alpha-quartz GeO2 [P3221], (0001) surface, 9.5 Å film; r2SCAN; ionization energy: 8.63 eV
YBi2SbS6 [Cm], nanosheet, 1 layer; HSE06@PBE (remark: doubtful); ionization energy: 6.26 eV
BeTiCTe [R3m], (11-20) surface, 6.7 Å film; PBE (remark: doubtful: the cells may differ in a second way, such as a distortion that only some of them made, so their differences needn't come from the stated change); ionization energy: 4.70 eV
9R-zinc monosulfide [R3m], (11-20) facet, 3.8 Å film; PBE; ionization energy: 6.25 eV; vs measured: ZnS (phase not stated): ionisation energy 7.5 eV (photothreshold)
CuPt-ordered In0.5Al0.5P, (11-20) facet, 10.0 Å film; r2SCAN; ionization energy: 5.69 eV
Rb2CaH4 [I4/mmm], (001) surface, 7.3 Å film; HSE06@PBE; ionization energy: 4.71 eV
BiSb5Te9 [Cm], nanosheet, 1 layer; r2SCAN; ionization energy: 5.12 eV
indium(II) selenide (InSe) [R3m], nanosheet, 2 layers; LDA; ionization energy: 5.85 eV
HfTiO4 [I-4m2], (100) surface, 7.8 Å film; HSE06; ionization energy: 7.90 eV
ordered Zr0.5Ti0.5O2 [Pmn21], (100) facet, 5.8 Å film; HSE06; ionization energy: 8.62 eV
Ga2AlAs3 [Imm2], (100) facet, 8.1 Å film; PBEsol+D3(BJ); ionization energy: 5.05 eV
wurtzite magnesium telluride, (10-10) facet, 7.9 Å film; SCAN; ionization energy: 6.08 eV
TlGaPAs [R3m], (11-20) facet, 6.2 Å film; PBEsol; ionization energy: 5.05 eV
SrCd2P2 [P-3m1], (0001) surface, 7.3 Å film; WC; ionization energy: 4.28 eV
MgPbSSe [R3m], (11-20) surface, 8.1 Å film; revPBE; ionization energy: 5.08 eV
Zn2SSe [R3m], (11-20) surface, 7.8 Å film; RPBE; ionization energy: 5.83 eV
PbSnSSe [R3m], (11-20) facet, 6.3 Å film; rev-vdW-DF2; ionization energy: 4.44 eV
CsCNS, (100) surface slab, about 8 Å thick, with Te for the outermost S; SCAN; ionization energy: 5.36 eV
SnSeS [Imma], (110) facet, 5.3 Å film; r2SCAN; ionization energy: 5.94 eV
ordered SnS0.5Se0.5 [R-3m], (11-20) facet, 8.3 Å film; optB86b-vdW; ionization energy: 4.67 eV
ordered Ga0.5Al0.5As [Pmn21], (110) facet, 10.8 Å film; PBE+SOC; ionization energy: 4.88 eV
ordered In0.5Ga0.5N [R3m], (11-20) facet, 8.5 Å film; PBE; ionization energy: 5.22 eV
rhombohedral dibismuth triselenide, nanosheet, 2 layers; LDA; ionization energy: 5.76 eV
GeSe2 [I-42d], (110) surface, 10.7 Å film; LDA; ionization energy: 6.20 eV
ZrSSe [P-3m1], nanosheet, 1 layer; rev-vdW-DF2; ionization energy: 5.98 eV
W2S3Te [Pmc21], sheet, 2 layers; r2SCAN+rVV10 (remark: doubtful); ionization energy: 4.08 eV
ordered KCl0.5Br0.5 [P4/mmm], (110) facet, 13.1 Å film; PBE; ionization energy: 6.11 eV
CdZnNBr [R3m], (11-20) facet, 6.9 Å film; SCAN; ionization energy: 5.43 eV
paratellurite (tellurium(IV) oxide), (100) facet, 9.6 Å film; HSE06; ionization energy: 6.48 eV
tetragonal silver gallium disulfide, (110) facet, 6.0 Å film; HSE06@PBE; ionization energy: 6.79 eV
Hf2ZrS6 [C2/m], nanosheet, 2 layers; HSE06@PBE; ionization energy: 6.87 eV
hafnium(IV) oxide (HfO2) [Pbca], (001) facet, 5.1 Å film; r2SCAN; ionization energy: 7.61 eV